DFT results

PBEsol gives Mg₄PdZn₂ (R3̄m) (in the Mg₄PdAu₂ lattice) an electronic density of states near the Fermi level (within about 0.2 eV) of 0.313 states/eV per atom.